crystal & space group & theory & largest longitudinal component of the piezoelectric stress tensor in any direction [C/m2] & piezoelectric coefficient d_33 maximized over crystal orientation [pC/N] & largest piezoelectric shear constant d [pC/N] & magnitude of d_h [pC/N] & max. longitudinal piezo voltage constant g [mV m/N] & max. coupling kt² [%] \\
\hline
CuZrTiO5 & #19 & r²SCAN and HSE06 & 0.05 & 0.8 & 5.3 & 0.0 & 4.0 & 0.0 \\
ordered Hg0.5Zn0.5S & #122 & r2SCAN & 0.48 & 7.0 & 13.2 & 0.0 & 52.6 & 1.5 \\
Sr2Al2O5 & Ima2 & r2SCAN & 0.99 & 6.6 & 12.3 & 1.5 & 38.5 & 2.7 \\
ordered In0.5Al0.5Sb & #160 & r²SCAN+rVV10 and r²SCAN & 0.12 & 1.7 & 3.0 & 0.1 & 13.8 & 0.1 \\
NiFeO3 & R3 & r²SCAN+U and HSE06 & 0.41 & 2.2 & 4.4 & 0.5 & 15.9 & 0.4 \\
α-TeO2 & P41212 & r2SCAN & 0.00 & 0.0 & 9.3 & 0.0 & 0.0 & 0.0 \\
AgHg2AlSe4 & #121 & r²SCAN+rVV10 and r²SCAN & 0.59 & 14.7 & 32.2 & 0.0 & 76.8 & 2.3 \\
ZnO & #216 & r2SCAN & 0.99 & 7.4 & 12.8 & 0.0 & 79.5 & 4.7 \\
MnInAlSe4 & #82 & r²SCAN+rVV10 and HSE06 & 0.21 & 4.1 & 9.3 & 0.0 & 53.4 & 0.8 \\
CaGeTe2 & #6 & r²SCAN+rVV10 and r²SCAN & 1.17 & 24.8 & 63.2 & 9.9 & 87.1 & 6.7 \\
Ba5Ga4Se10 & #42 & r²SCAN+rVV10 and r²SCAN & 0.59 & 13.2 & 13.0 & 9.0 & 105 & 5.4 \\
MnCr2SnO6 & #146 & r²SCAN+U and HSE06 & 0.88 & 4.7 & 5.9 & 1.9 & 38.4 & 2.4 \\
GeO2 & Ama2 & r2SCAN & 0.23 & 5.7 & 12.6 & 0.4 & 123 & 2.1 \\
GaIrS & Pmn21 & r2SCAN & 0.43 & 1.4 & 2.5 & 1.9 & 6.7 & 0.3 \\
BaSiO3 & P212121 & r2SCAN & 0.14 & 1.7 & 7.4 & 0.0 & 15.4 & 0.2 \\
Y2MnSnO6 & #146 & r²SCAN+U and HSE06 & 1.57 & 10.4 & 8.3 & 9.4 & 70.6 & 10.5 \\